First-principles data

crystal & system & functional & remark & intrinsic coercive field from the path's steepest slope (forward) [MV/cm] & intrinsic coercive field from the path's steepest slope (backward) [MV/cm] \\
\hline
polar o-phase ZrO$_2$ (Pca2_1) doped with Sc on 6.25% of cation sites, with 1.56% of the O sites vacant for charge compensation and a further 1.56% vacant uncompensated & stress-free, one quasi-random Zr30Sc2O62 cell, uniform polarization reversal through the tetragonal structure & DFT-LDA & the same calculation in r2SCAN+rVV10 missed its lab check; real films switch at far lower fields & 9.9 & 8.2 \\